Calculated properties

With r2SCAN+rVV10, we obtain for the reaction O-H* + Hf(NMe2)4 → O-Hf(NMe2)3* + HNMe2 (Hf(NMe2)4 = tetrakis(dimethylamido)hafnium) at a full inhibitor layer of dichlorodimethylsilane (bound by SiMe2Cl2 + H* → SiC2H6Cl* + HCl; 3.3 per nm²) on a-HfO2 with an OH site density of 6.7 sites/nm² (cell footprint 1.19 nm²) (remark: not checked against measurements; a surface atom is drawn up, over an unknown barrier; one patch of a glass that a learned potential made) a reaction energy from the separated reactants to the adsorbed products of 0.88 eV and an overall energy change of reaction from isolated reactants to isolated products of 1.33 eV. With transition-state theory on r2SCAN+rVV10, we obtain for the reaction [C2H3O2]* + Ru(PhEt)(Et-chd) → [C2H3O2]Ru(PhEt)* + Et-chd (Ru(PhEt)(Et-chd) = (1-ethyl-1,4-cyclohexadiene)(ethylbenzene)ruthenium) at a full inhibitor layer of acetic acid (bound by AcOH → C2H3O2* + ½ H2; 6.7 per nm²), less one molecule per cell, on clean Cu(111) surface (A = 1.48 nm², P = 10 Pa) (remark: not checked against measurements; from a constrained structure, not a true saddle; the products lie above the transition state; with estimated vibrations) a lg(r_net / s⁻¹) per site, competing pathways excluded, T = 150 °C of -15.0, a lg(r_net / s⁻¹) per site, competing pathways excluded, T = 250 °C of -11.3 and a lg(r_net / s⁻¹) per site, competing pathways excluded, T = 350 °C of -8.8. Calculations on the reaction [C4H9S]* + Al(iBu)3 → iBu* + [C4H9S]Al(iBu)2 (Al(iBu)3 = triisobutylaluminium) at a full inhibitor layer of butanethiol (bound by BuSH → C4H9S* + ½ H2; 5.7 per nm²) on clean Ru(0001) surface (A = 1.57 nm², P = 10 Pa) with transition-state theory on rev-vdW-DF2//r2SCAN+rVV10 (remark: not checked against measurements; a surface atom is drawn up, over an unknown barrier; an inhibitor lifts off the surface, over an unknown barrier; from a constrained structure, not a true saddle; the final products' energy is unknown; with estimated vibrations) yield a lg(r_net / s⁻¹) per site, competing pathways excluded, T = 150 °C of -59.3, a lg(r_net / s⁻¹) per site, competing pathways excluded, T = 250 °C of -48.5 and a lg(r_net / s⁻¹) per site, competing pathways excluded, T = 350 °C of -41.1. With HSE06-D3(BJ)//r2SCAN+rVV10, we obtain for the reaction Mo(CO)3(cht·H)* + H2 → MoH(CO)3(cht·H)* + H* (with that H on an atom that held the fragment) on methylated amorphous SiO2 (a model of SiOCH), with 2.8 Si-CH3 and 1.4 OH per nm², carrying the product of O-H* + Mo(cht)(CO)3 → O-Mo(CO)3(cht·H)* (cell footprint 1.45 nm²) (remark: not checked against measurements; a product has no bond to the surface, and might desorb; one patch of a glass that a learned potential made; other bonds change too; the precursor's own reaction is doubtful; the slab may have a lower form) a reaction energy from the separated reactants to the adsorbed products of -0.01 eV. With transition-state theory on optB88-vdW//r2SCAN+rVV10, we obtain for the reaction Hf(NO3)4 → HfN4O12* (with its ring open) at a full inhibitor layer of aniline (bound by aniline → C6H6N* + ½ H2; 2.7 per nm²), less one molecule per cell, on clean W(110) surface (A = 1.48 nm², P = 10 Pa) (remark: not checked against measurements; an upper limit; other bonds change too; with estimated vibrations) a lg(r_net / s⁻¹) per site, competing pathways excluded, T = 150 °C of 4.1, a lg(r_net / s⁻¹) per site, competing pathways excluded, T = 250 °C of 4.0 and a lg(r_net / s⁻¹) per site, competing pathways excluded, T = 350 °C of 4.0. Calculations on (cyclopentadienyl)indium adsorbed on a full inhibitor layer of butanethiol (bound by BuSH → C4H9S* + ½ H2; 5.6 per nm²), less one molecule per cell, on bare TiN(100) surface (A = 1.78 nm², P = 10 Pa) with transition-state theory on r2SCAN+rVV10 (remark: not checked against measurements; its electronic state is in doubt; the reference layer relaxed to a lower form; with estimated vibrations) yield a log10 of the equilibrium fractional coverage of the molecular (non-dissociated) precursor state at 250 °C, ignoring its reactions of -9.3. With transition-state theory on optB88-vdW//r2SCAN+rVV10, we obtain for tetraisopropoxohafnium adsorbed on Si(100)-(2×1):H with one H per dimer atom (A = 2.36 nm², P = 10 Pa) (remark: not checked against measurements) a log10 of the equilibrium fractional coverage of the molecular (non-dissociated) precursor state at 250 °C, ignoring its reactions of -6.3. Calculations on the reaction Ru(tmm)(CO)3 → Ru(tmm)(CO)2* + CO (Ru(tmm)(CO)3 = tricarbonyl(trimethylenemethane)ruthenium) at a full inhibitor layer of pyridine (bound by pyridine → C5H4N* + H*; 2.0 per nm²) on Mo native oxide, modeled as a-MoO3 with 4.1 OH/nm² (A = 1.46 nm², P = 10 Pa) with transition-state theory on optB88-vdW//r2SCAN+rVV10 (remark: not checked against measurements; a structure isn't fully relaxed; its electronic state is in doubt; one patch of a glass that a learned potential made; with estimated vibrations) yield an Arrhenius activation energy Ea with the adsorbed state as initial state, T = 250 °C of 1.60 eV and a log10(k/s⁻¹) from the adsorbed state at 250 °C of -1.4.